orthorhombic MgZn3F8 [Immm] by DFT (PBE) (remark: doubtful) => hole mass (harmonic mean over directions) 1.988 m_e
Na2TaNbO6 [R3] by DFT (r2SCAN) (remark: doubtful) => hole mass (harmonic mean over directions) 4.372 m_e
orthorhombic K2LiVS4 [Fddd], ε_biax = +1% in the (001) plane by r²SCAN+rVV10 => hole mass (harmonic mean over directions) 1.716 m_e
tetragonal NaNbO3 [P4/mbm] by DFT (PBEsol) (remark: doubtful) => hole mass (harmonic mean over directions) 1.633 m_e
griceite (LiF), ε_[001] = -0.8%, uniaxial by WC (remark: doubtful) => hole mass (harmonic mean over directions) 2.421 m_e
monoclinic LuInAl2O6 [Cm] by DFT (PBEsol) => hole mass (harmonic mean over directions) 3.362 m_e
monoclinic Pb2ZrSnO6 [Cm] by DFT (PBEsol) => hole mass (harmonic mean over directions) 0.658 m_e
tetragonal Ba6SnSiO10 [I-42m] by DFT (PBEsol) (remark: doubtful) => hole mass (harmonic mean over directions) 1.175 m_e
GaAl3AsSb3 [Cm], +2% biaxial strain in the (100) plane, other dimensions held by DFT (PBEsol) (remark: doubtful: the gap is so narrow that the bands may be inverted) => hole mass (harmonic mean over directions) 0.084 m_e
orthorhombic In2Ga2SeTe3 [Fmm2], ε_biax = +1.5% in the (100) plane by DFT (PBE) => hole mass (harmonic mean over directions) 0.349 m_e, energy relative to the unstrained cell 1.414 meV/atom, mean in-plane stress, positive in tension 0.511 GPa
tetragonal SrO [P4/nmm] by DFT (r2SCAN) => hole mass (harmonic mean over directions) 1.492 m_e
Hf3ZrO8 [Pmm2], +0.5% uniaxial strain along [001] by DFT-LDA (remark: doubtful) => hole mass (harmonic mean over directions) 1.191 m_e